{"formula": "an isolated pair of neutral Kr and Ba atoms", "case": "lowest electronic state found, relative to the separate atoms", "xc": "scalar-relativistic Hartree-Fock", "remark": "not checked against measurements", "interaction energy (0.8 Å apart) [eV]": 613.0, "interaction energy (0.9 Å apart) [eV]": 396.9, "interaction energy (1 Å apart) [eV]": 270.4, "interaction energy (1.1 Å apart) [eV]": 190.0, "interaction energy (1.2 Å apart) [eV]": 135.8, "interaction energy (1.3 Å apart) [eV]": 97.92}
{"formula": "α-quartz SiO₂", "sg": "P3₂21", "case": "Re incorporated on the Si sublattice, ground-state configuration in each charge state", "xc": "DD-r²SCAN", "remark": "the supercell may bias an open shell's anisotropy; not checked against measurements", "slope of the formation energy with tensile biaxial strain in the (001) plane (charge 0) [meV/%]": -15, "slope of the formation energy with tensile strain under uniaxial stress along [100] (charge 0, minimum over orientations) [meV/%]": -19, "slope of the formation energy with tensile strain under uniaxial stress along [100] (charge 0, maximum over orientations) [meV/%]": 2}
{"formula": "hydrogen-passivated Si(111) surface with one H per outermost Si atom", "case": "O atom (in ClMoO2; bonded to Mo; one of 2 alike) of the adsorbed product of the step Si-H* + MoO2Cl2 → Si-MoO2Cl* + HCl, adsorbate coverage of 0.87 per nm²", "xc": "PBEsol ΔSCF on r²SCAN+rVV10 geometries", "remark": "not checked against measurements; the product may have lower forms; less sure, as electrons probably drifted into a level that the hole pulls down", "core-level O 1s binding-energy shift (relative to O bonded to Mo in gaseous MoO2Cl2) [eV]": -3.05}
{"formula": "gaseous Ti(NMe2)(OH)2⁻", "case": "singlet, anion of: (dimethylamido)dihydroxotitanium", "xc": "ωB97X-D3(BJ)", "remark": "a ground state's spin is unsure", "Hirshfeld charge on the Ti atom [e]": 0.06, "Hirshfeld charge on the dimethylamido ligand [e]": -0.36, "Hirshfeld charge on each hydroxo ligand [e]": -0.35}
{"formula": "Si-terminated IrSi(011) surface with one Si atom at 4.5 Å depth replaced by Cu", "case": "lattice constants ordered b < a < c", "xc": "RPBE on rescaled rev-vdW-DF2 geometries", "remark": "the same calculation in rev-vdW-DF2 missed its lab check on pure metals", "substitution energy (Cu taken from solid Cu, Si returned to solid Si) [eV]": 2.56}
{"formula": "regular zirconium-oxygen bond near the interface of amorphous ZrO₂ on amorphous SiO₂", "case": "2.1 Å into the amorphous ZrO2 from interface 1, total charge 0, reaction: Zr-O + H2O → Zr-OH + H-O", "xc": "r²SCAN+rVV10", "remark": "one path at one site in one model; the bonds that change differ from those named; an end point may not be fully relaxed; may include a change elsewhere in the stack; more than one step, with one saddle converged; the path dips below its end; not checked against measurements", "reverse barrier [eV]": 0.50}
{"formula": "Mo(110) surface with a 1/2 ML (2×1) oxygen overlayer in threefold sites", "case": "N atom (bonded to 4 Mo of the surface) of adsorbed atomic N, adsorbate coverage of 0.89 per nm²", "xc": "r²SCAN ΔSCF on r²SCAN+rVV10 geometries", "core-level N 1s binding energy (from the Fermi level, calibrated to one measured line) [eV]": 396.90}
{"formula": "gas-phase dissociation Mo(PhEt)(CO)2 → Mo(PhEt)(CO) + CO", "case": "PhEt: ethylbenzene", "xc": "r²SCAN-D4//ωB97X-D3(BJ)", "remark": "not checked against measurements", "bond dissociation energy at 0 K [eV]": 2.38}
{"formula": "monoclinic HfO₂", "case": "Ba incorporated on the Hf sublattice, spin-polarized, total moment 0 μB at charge state 0 and 1 μB at charge state -1", "xc": "DFT (r2SCAN)", "remark": "one charge is never the lowest (negative U); this method missed its lab check", "transition level above valence band (0/-1) [eV]": 0.70, "transition level below conduction band (0/-1) [eV]": 3.89}
{"formula": "H-decorated O dangling bond at an Hf–O–Hf site near the interface of monolayer WSe₂ capped with amorphous HfO₂", "case": "1.5 Å into the a-HfO₂ from interface 1", "xc": "HSE06+D3(BJ)", "remark": "one site in one model; a lower structure may be missing; not checked against measurements", "passivation reaction energy (negative if exothermic) exchanging atoms with H2 molecules (Fermi level at mid-gap of monolayer WSe2) [eV]": -0.85}
{"formula": "wurtzite Al₀.₆₇Sc₀.₃₃N doped with 50% Ga on the cation sites", "case": "fully relaxed Ga₂₄Sc₁₆Al₈N₄₈ supercell, one special quasi-random structure", "xc": "DFT (r2SCAN)", "longitudinal sound speed along c at open circuit [km/s]": 7.48}
{"formula": "Si–N bond cleavage by aqueous HF₂⁻ in the silicon nitride cluster model Si(NH₂)F₂-NHSiH₃", "case": "3 additional explicit H₂O, etchant at 1 mol L⁻¹, associative reaction path", "xc": "ωB97M-V/SMD//B3LYP-D4", "remark": "this method missed its lab check; no saddle was found, so a constrained structure stands in for it", "Gibbs energy of the third transition state relative to the separated reactants (Si-N breaks, 25 °C) [kJ/mol]": 16.2}
{"formula": "heavily P-doped 4H-SiC (P6_3mc) with 6.25% substitution on the C sublattice (3.0×10²¹ cm⁻³)", "case": "periodic supercell, dopant charge state q = 0, h site next to 4 Si, undoped r2SCAN cell parameters, site point group 3m, SOC not included", "xc": "HSE06 on r²SCAN geometries", "remark": "not checked against measurements; another form is close in energy, and other methods may prefer it; its carriers are neither clearly free nor bound", "calculated mean energy of the impurity band in the gap (above the valence band edge) [eV]": 2.44, "calculated bottom of the impurity band in the gap (above the valence band edge) [eV]": 1.29, "calculated top of the impurity band in the gap (above the valence band edge) [eV]": 3.12, "filling of the impurity band in the gap [%]": 50, "share on P of the impurity band in the gap [%]": 9, "share on P's neighbors of the impurity band in the gap [%]": 33}
{"formula": "aqueous WO₂(OH)-OWO₂OH + HF₂⁻ reaction (W–O cleavage, WO₃ cluster model)", "case": "1 M etchant, 3 extra explicit solvent waters, competing path to the lowest found, bond from metal to incoming group forms first", "xc": "LC-ωPBE-D3(BJ)/SMD//B3LYP-D4", "remark": "this method missed its lab check; the metal has fewer neighbors than in many solids, so may react far more easily than its film; the metal may hold too few waters; ωB97M-V's barriers on metals are below measured ones; forms with a further bridge, which can be much lower, were left out", "Gibbs energy barrier at 25 °C (largest rise from the reactants or any minimum reached first) [kJ/mol]": 41.0}
{"formula": "alpha-NbO₂", "sg": "I4₁/a", "case": "Ar in an interstitial position", "xc": "DD-RSH-CAM", "remark": "this charge state isn't settled", "distance from the Ar atom to its nearest neighbour, O (charge +2) [Å]": 2.34, "distance from the Ar atom to its nearest neighbour, O (charge -2) [Å]": 2.36}
{"formula": "electron-induced dipolar dissociation of gaseous CoClBr into Cl⁻ and CoBr⁺", "xc": "PBE0-D3(BJ)//ωB97X-D3(BJ)", "remark": "not checked against measurements", "thermochemical threshold energy at 0 K [eV]": 9.12}